Computed values

GFN1-xTB (tight binding) predicts that WSSe (P-3m1, trigonal) has a V/N of 18 Å³/atom. PBE+D3(BJ) gives ordered Sb₂S₁.₅Se₁.₅ (Pm, monoclinic) (-0.5% uniaxial strain along [010]) a V/N of 25 Å³/atom.